First-principles data

Calculations on Pd2Ni2Zn3 [R-3m] with MACE-MPA-0 (machine-learned potential) yield a volume of 13.4 Å³ per atom.
Calculations on a neutral Mn-on-As antisite in CsMnAs [P4/nmm] (24-atom cell) with PBEsol+DMFT yield a largest lasting moment of a d shell in the paramagnet of 3.748 μB and a largest instantaneous moment of a d shell of 3.854 μB.
With HISS, we obtain for the (110) face of SnInCu [F4̄3m] (17.8 Å film) a calculated band gap of 0.00 eV.
With HSE06, we obtain for Si incorporated on the Al sublattice (Si_Al) (site 2 of 5) in Al₇La₂Mg [P4̄m2] (1 in 28) a substitution energy of 0.55 eV.
Calculations on the (110) face of Nb₂HfCN₂ [I4mm] (6.7 Å film) with v2-sregTM yield a density of states within about 0.2 eV of the Fermi level of 0.368 states/eV per atom.
Calculations on Sn incorporated on the Zr sublattice (Sn_Zr) (next to 3 C and 3 N) in TiZr₂CN₂ [P3m1] (1 in 8) with PBEsol yield a substitution energy of 5.89 eV.
With SevenNet-l3i5+D3(BJ) (machine-learned potential), we obtain for the (010) surface of InAlBP3 [Imm2] (5.5 Å film) a surface energy of 1.03 J/m².
With PET-MAD-S 1.6 (machine-learned potential), we obtain for the (101̄0) face of Pt₂SrGe [P6₃/mmc] (7.5 Å film) a surface energy of 1.33 J/m².
With HISS, we obtain for a neutral vacancy on the S sublattice (V_S) (next to 1 Pb and 2 Sn) in SnPbSSe [Pm] (32-atom cell) a calculated widest gap near the Fermi level of 0.616 eV and a calculated gap between filled and empty levels of 0.616 eV.
With MS-PBEl, we obtain for Cu₅Pt₇ [Pmm2] a density of states within about 0.4 eV of the Fermi level of 0.749 states/eV per atom.
With r2SCAN+D3(BJ)+SOC, we obtain for the (112̄0) face of ScLaSe₂ [R3̄m] (15.9 Å film) (remark: doubtful: it includes the strain energy of another functional's geometry) a surface energy of 1.11 J/m².
Calculations on neutral Mo on the Nb site (Mo_Nb) in AlPtMo₃Nb₃ [R3] (32-atom cell, from the pure elements) with HSE06 (remark: doubtful: it includes the strain energy of another functional's geometry) yield a formation energy of 0.39 eV.
Calculations on the (100) face of CuHfSi₂ [P4/nmm] (5.5 Å film) with PET-OMAD-S (machine-learned potential) yield a surface energy of 2.11 J/m².
With r2SCAN, we obtain for Cu substituting for Ir in L12 TiIr3 [Pm-3m] (1 in 24) a substitution energy of 0.83 eV.
With PBEsol, we obtain for Al incorporated on the Si sublattice (Al_Si) (5-fold site) in CoGdSi₃ [I4mm] (1 in 15) a substitution energy of 0.59 eV.
With optPBE-vdW, we obtain for Ag incorporated on the Fe sublattice (Ag_Fe) in B20 FeSi (1 in 32) a net spin moment of the cell of 2.988 μB and a largest spin moment on one atom of 0.366 μB.
Calculations on Mo₃Ta₅ [C2/m] with r2SCAN-L yield a density of states within about 0.2 eV of the Fermi level of 0.814 states/eV per atom.
With HSE12, we obtain for the (100) surface of SrMnGe [P4/nmm] (4.0 Å film) a calculated band gap of 0.00 eV.
Calculations on a neutral S-on-Pd antisite in PdGeS [Pca21] (24-atom cell, from the pure elements) with MACE-MPA-0 (machine-learned potential) yield a formation energy of 1.00 eV.
Calculations on a 2D slab of MoV₂S₆ [C2/m] (1 layer) with rVV10 yield a cleavage energy of 0.48 J/m².
Calculations on the (010) face of PdNaKS₂ [Cmc2₁] (11.0 Å film) with HSE06 yield a surface energy of 0.50 J/m².
With vdW-DF3-opt2, we obtain for the (110) surface of NbRuRhAl [P4mm] (8.5 Å film) a work function of 4.62 eV.
Calculations on the (112̄0) face of Ti₃HfC₂As₂ [P3m1] (4.8 Å film) with HSE06 yield a work function of 4.00 eV.
With PET-MAD-S 1.6 (machine-learned potential), we obtain for Bi₂MgSrCs₂ [P4̄m2] a volume of 44.7 Å³ per atom.
With r2SCAN, we obtain for PtCoFe₆ [I4/mmm] a density of states within about 0.4 eV of the Fermi level of 0.443 states/eV per atom, a spin polarisation near the Fermi level of -41.03 % and a largest spin moment on one atom of 3.037 μB.
Calculations on In₅As₂Sb₃ [R3̄m] with r2SCAN yield a density of states within about 0.2 eV of the Fermi level of 0.527 states/eV per atom.
With r2SCAN, we obtain for neutral Sb on the As site (Sb_As) (next to 6 Hf) in ZrHf₃Sb₂As₂ [P3m1] (32-atom cell) a density of states within about 0.4 eV of the Fermi level of 0.289 states/eV per atom.
With r2SCAN+SOC, we obtain for a neutral vacancy on the Rh sublattice (V_Rh) in Rh₄WMg₃ [I4/mmm] (32-atom cell) a density of states within about 0.4 eV of the Fermi level of 0.409 states/eV per atom.
With AM05, we obtain for Hf₂YBa₃O₉ [P3̄m1] a density of states within about 0.4 eV of the Fermi level of 0.664 states/eV per atom.
With PET-OMat-S (machine-learned potential), we obtain for Ga₃Ni₄Sc₄Si [P2/m] a volume of 15.1 Å³ per atom.
With PBEsol, we obtain for the (110) surface of VPt [P4/mmm] (13.2 Å film) a surface energy of 2.99 J/m².
With TASK, we obtain for TlCs₂As [P2₁/m] a calculated smallest direct gap of 1.147 eV.